Formula	Space group	Case	Theory	Remark	Electron-wind parameter K = ρZ_wind for I ∥ jump vector, counted negative when the wind drives the atom along the electron flow [μΩ-cm]
Al3Ni5	Cmmm	single Al self-diffusion hop by the vacancy mechanism, 3.28 Å hop between equivalent Al 4j sites, jump vector (0, -0.44, 0) in fractional coordinates, a < b	r2SCAN + a wind-force scattering model	this method missed its lab check; its sign is often wrong in transition metals	113